Calculated properties

## film of α-B6O(0001) on antifluorite Li2O(111)
r2SCAN+rVV10 with HSE06 band edges results
valence offset (film less substrate): -1.12 eV
conduction offset (film less substrate): -4.98 eV

## film of tetragonal ThOSe(001) on cubic Si(100)
r2SCAN+rVV10 with HSE06 band edges results
valence offset (film less substrate): -0.675 eV
conduction offset (film less substrate): -0.479 eV

## film of hexagonal K3As(0001) on cubic Si(111)
r2SCAN+rVV10 with HSE06 band edges results
valence offset (film less substrate): -0.104 eV
conduction offset (film less substrate): -0.491 eV

## film of cubic AlP(111)A on orthorhombic Ag3PSe4(010)
r2SCAN+rVV10 with HSE06 band edges results
valence offset (film less substrate): -0.198 eV
conduction offset (film less substrate): 0.740 eV

## film of cubic CdSe(110) on orthorhombic MoO3(100), lattice match 2
r2SCAN+rVV10 with HSE06 band edges results
valence offset (film less substrate): 2.76 eV
conduction offset (film less substrate): 0.942 eV

## film of β-BeO2H2(001) on cubic RuSi(110)
r2SCAN+rVV10 with HSE06 band edges results
valence offset (film less substrate): -4.39 eV
conduction offset (film less substrate): 2.51 eV

## film of cubic RuSi(100) on cubic SiC2N4(100)
r2SCAN+rVV10 with HSE06 band edges results
valence offset (film less substrate): 1.75 eV
conduction offset (film less substrate): -3.12 eV

## film of X1-La2SiO5(100) on rhombohedral RbHoSe2(10-14)
r2SCAN+rVV10 with HSE06 band edges results
remark: 4f levels left out
valence offset (film less substrate): -1.96 eV
conduction offset (film less substrate): 1.71 eV